* Sc3As2Bi [P6_3/mmc], in the unit cell of Sc3P2Bi: r2SCAN density of states within about 0.4 eV of the Fermi level 0.302 states/eV per atom
* Cu2SnBi [P-3m1], P-3m1 order with 50% unlike pairs: PBEsol density of states within about 0.4 eV of the Fermi level 0.379 states/eV per atom